DFT results

| Crystal | Symmetry | Case | Theory | Remark | Result |
|---|---|---|---|---|---|
| e + CF3CH=CHCF3 → CF3CHCCF3 + H+ + 2e (dissociative ionization, gas phase) | - | parent molecule: (E)-1,1,1,4,4,4-hexafluoro-2-butene | r2SCAN-D4//ωB97X-D3(BJ) | - | thermochemical threshold E_th(0 K) 18.27 eV |
| gaseous Co(PF3)2⁺ | - | triplet, cation of: bis(trifluorophosphine)cobalt | ωB97X-D3(BJ) | - | zero-point vibrational energy (ZPVE) 0.589 eV |
| cubic CaF2 | - | C_i | HSE06 | a lower state may be missing; the guest may have taken a host atom's site; this method missed its lab check | most positive thermodynamically stable charge state 4 e |
| clean Mo(110) surface | - | band of the symmetric C-H stretch of CH3 bonded to C (one mode per cell) at the reacting site after the step EtSH → SEt* + H* (EtSH dissociates at a bond to H), A_cell = 1.1 nm² | PBEsol | the product may have lower forms | average length of the stretching bonds 1.103 Å |
| Cl occupying the oxygen site in underdense a-InGaZnO4 (ρ = 4.75 g cm⁻³) | - | E_F − E_CBM = 0, vs. ½Cl2 and ½O2 | DD-PBE0 | a learned potential made the glass; not checked against measurements | standard deviation of the formation energy over sites, charge state +1 0.44 eV |
| clean Co(0001) surface | - | Cl atom (bonded to 3 Co of the surface) of the adsorbed product of the step MoOCl4 → MoOCl3* + Cl*, 1.19 nm⁻² coverage | PBEsol ΔSCF on r2SCAN+rVV10 geometries | not checked against measurements; the product may have lower forms | chemical shift of the chlorine 2p3/2 binding energy relative to chlorine bonded to molybdenum in MoOCl4 vapour, corrected by adding the work function of the adsorbate-free surface -2.04 eV |
| CH3NC(CH2)O adsorbate on Ru(10-11) | - | - | rev-vdW-DF2 | - | nearest surface Ru distance from adsorbate C 2.17 Å; nearest surface Ru distance from adsorbate O 2.04 Å; nearest surface Ru distance from adsorbate N 2.08 Å; C-C bond length of the adsorbed species 1.45 Å; C–O bond length in the adsorbate 1.32 Å; longest intra-adsorbate C-N bond length 1.48 Å |
| corundum (Al2O3) | - | Sb_Al, charge -3, spin 1/2, about C1 symmetry, nucleus: O with 4 Al at 1.82 to 2.00 Å, 3.0 Å from the atom with the most spin | r2SCAN on HSE06 geometries | this charge is never the stable one; in a test radical the isotropic part was over 25% off the all-electron value | isotropic ¹⁷O HFCC -104 MHz; ¹⁷O axial hyperfine parameter b with A∥ = a + 2b -7.63 MHz |
| amorphous gallium zinc oxide with an atomic Ga:Zn ratio of 1:2 | - | Ga atom (neighbours O at 1.79, 1.81 and 1.83 Å; nearest metal Zn at 3.04 Å; 1.88 Å from the defect) at an O vacancy (charge +1; the missing O was bonded to 1 Ga and 2 Zn; nearest metals Zn at 1.7 Å, Ga at 1.9 Å, Zn at 2.5 Å, Zn at 3.4 Å and Zn at 3.4 Å) | r2SCAN | not checked against measurements; a learned potential made the glass; this method's Ga and In couplings were 30 to 70% too small in two measured radicals; the isotropic part lacks core polarization; this form is never the stable one in HSE06 | isotropic average Tr(A)/3 of the ⁶⁹Ga hyperfine tensor 506 MHz; principal ⁶⁹Ga hyperfine coupling constant of smallest magnitude 456 MHz; ⁶⁹Ga hyperfine coupling A_yy (intermediate-magnitude principal value) 458 MHz; ⁶⁹Ga hyperfine tensor eigenvalue of greatest magnitude 602 MHz |
| NiSi2 | Fm-3m | randomly placed Si atoms on Ni sites, 2.9 per 100 lattice sites, or 9% of the Ni sites | r2SCAN on PBEsol geometries | - | Fermi-level DOS per atom 0.28 states/(eV atom) |
| α-cristobalite SiO2(101) with 4.9 single silanols per nm² | - | etch step (*O)2SiF2 + H2O(g) → (*O)SiF2(OH) + *OH (H2O breaking the Si-O back bond; once the site has reacted with 1 HF), 1.63 nm² cell | ωB97M-V//r2SCAN+rVV10 with a CCSD(T) cluster correction | not checked against measurements | adsorption energy of the reactant in the initial state, negative when bound -0.65 eV; product energy with respect to the separated reactants -0.11 eV |
| Pd2Si | P-62m, #189 | Pd randomly substituted for Si, 10% of Si sites, equivalent to 3.2 per 100 total lattice sites, no thermal vibrations, isotropic average | PBEsol + Kubo-Greenwood | not checked against measurements; part may come from the host's own distortion; many defects may have changed form on relaxing | residual electrical resistivity 73.8 μΩ cm; concentration-normalised residual resistivity of the defects 23 μΩ cm per % of sites |